First-principles data

formula	space group	system	functional	remark	V_rel (q = 0) [Å³]	dE_f/dε for biaxial strain in the (001) plane, tension positive, q = 0 [meV/%]	∂E_form/∂ε for [110] uniaxial loading with free lateral relaxation, tensile strain positive, charge 0 [meV/%]
zinc-blende SiGe	F4̄3m, #216	silicon-site ruthenium, chemically ordered alloy, most stable configuration at every charge state	hybrid DFT (HSE06)	the same atoms are lower as another defect; not checked against measurements	-1.1	7	4